Calculated properties

Formula & Symmetry & Case & Functional & Workfunction [eV] \\
\hline
ZrRh$_{3}$Zn$_{2}$ & P$\bar{3}$m1 & (10$\bar{1}$0)-oriented surface, t$_{film}$ = 11.3 Å & GGA-PBEsol & 4.07 \\
Co$_{8}$Au & I4/mmm & (001)-oriented surface, t$_{film}$ = 5.3 Å & GGA-PBEsol & 4.85 \\
PdAu$_{2}$Sn$_{6}$ & - & (100)-oriented film, ca. 10 Å thick, in the ordered crystal's own setting, outermost Sn sites occupied by Ge & DFT-LDA & 4.66 \\
YScTe & P4/nmm & (100) surface, 10.5 Å film & r²SCAN+SOC & 3.33 \\
W$_{2}$B$_{3}$ & Imm2 & (010)-oriented surface, t$_{film}$ = 12.3 Å & GGA-PBEsol & 5.05 \\
Pt$_{4}$PdZn$_{5}$ & P4/mmm & (110)-oriented surface, t$_{film}$ = 6.0 Å & r²SCAN & 4.77 \\
Y$_{6}$Ru$_{5}$Ag & Immm & (001)-oriented surface, t$_{film}$ = 7.2 Å & GGA-PBEsol & 3.83 \\
YAlSi & I4$_{1}$md & (110)-oriented surface, t$_{film}$ = 5.7 Å & HSEsol & 3.88 \\
Ru$_{3}$Ir$_{2}$Ni & P3m1 & (11$\bar{2}$0)-oriented surface, t$_{film}$ = 8.1 Å & SOGGA & 4.65 \\
ScNbRuRh & F$\bar{4}$3m & (110)-oriented surface, t$_{film}$ = 11.2 Å & HSE & 4.31 \\
Sc$_{4}$ZnC$_{2}$Bi & P$\bar{6}$m2 & (11$\bar{2}$0)-oriented surface, t$_{film}$ = 5.0 Å & GGA-PBEsol & 3.46 \\
Ba$_{2}$ZnIn & Fm$\bar{3}$m & (110)-oriented surface, t$_{film}$ = 8.7 Å & r²SCAN+SOC & 2.75 \\
Y$_{2}$GeAs & Cmcm & (001)-oriented surface, t$_{film}$ = 4.0 Å & GGA-PBEsol & 3.07 \\
Ta$_{7}$Se$_{12}$ & C2/m & freestanding sheet, layer count 2 & rev-vdW-DF2 & 5.44 \\
Ti5Ru4Al & P4/mmm & (110) surface, 8.7 Å film & r²SCAN & 4.62 \\
ScPtAgIn & - & (110)-oriented film, approximately 12 Å thick & GGA-PBEsol & 4.17 \\